Within DFT-r2SCAN, hexagonal ordered CaAg₄Zn₀.₅Hg₀.₅ (P6̄m2, hexagonal) (fixed Sr₂Ag₈ZnHg cell) (remark: without LO-TO splitting) is found to have a highest zone-center phonon frequency of 204 cm-1.